Calculated properties

r2SCAN+rVV10 gives the reaction O-[C3H9Si]* + MoO2Cl2 → O-MoOCl2(O[C3H9Si])* at a full inhibitor layer of (dimethylamino)trimethylsilane (bound by SiMe3(NMe2) + H* → SiC3H9* + C2H7N; 2.0 per nm²), less one molecule per cell, on β-Si3N4(0001) with 6.0 OH and 6.0 NH per nm² (1.50 nm² cell) (remark: an unconfirmed saddle; the slab has a lower form) a smaller reactive Si-O separation at the transition state of 1.92 angstrom, a max of the two reacting Si-O distances at the TS of 2.07 angstrom and a Mo–O distance of the forming or breaking bond in the activated complex of 2.16 angstrom. r2SCAN+rVV10 predicts that the reaction O-[C5H13O2Si]* + MoO2Cl2 → O-MoOCl2(O[C5H13O2Si])* at a full inhibitor layer of trimethoxy(propyl)silane (bound by Si(nPr)(OMe)3 + H* → SiC5H13O2* + CH4O; 2.0 per nm²) on amorphous TiO2 with 4.1 OH/nm² (1.46 nm² cell) (remark: an unconfirmed saddle; one patch of a glass that a learned potential made) has a smaller reactive Si-O separation at the transition state of 1.85 angstrom, a max of the two reacting Si-O distances at the TS of 2.05 angstrom and a Mo–O distance of the forming or breaking bond in the activated complex of 2.03 angstrom. r2SCAN+rVV10 gives the reaction O-[C3H9Si]* + MoO2Cl2 → O-MoOCl2(O[C3H9Si])* at a full inhibitor layer of hexamethyldisilazane (bound by SiMe3(NHSiMe3) + H* → SiC3H9* + SiC3H11N; 2.7 per nm²) on amorphous Al2O3 with 7.2 OH/nm² (1.11 nm² cell) (remark: one patch of a glass that a learned potential made; the slab has a lower form) a smaller reactive Si-O separation at the transition state of 1.94 angstrom, a max of the two reacting Si-O distances at the TS of 2.01 angstrom and a Mo–O distance of the forming or breaking bond in the activated complex of 2.03 angstrom. r2SCAN+rVV10 predicts that the reaction O-[C3H9Si]* + Hf(NO3)4 → O-Hf(NO3)3* + [C3H9Si]NO3 at a full inhibitor layer of (dimethylamino)trimethylsilane (bound by SiMe3(NMe2) + H* → SiC3H9* + C2H7N; 2.8 per nm²) on amorphous SiO2 with 4.1 OH/nm² (1.45 nm² cell) (remark: one patch of a glass that a learned potential made; the slab has a lower form) has a smaller reactive Si-O separation at the transition state of 2.00 angstrom, a max of the two reacting Si-O distances at the TS of 2.40 angstrom, a reacting Hf-O distance at the transition state, shortest of 3 of 2.09 angstrom and a longest reacting Hf–O distance at the TS (of 3) of 3.31 angstrom.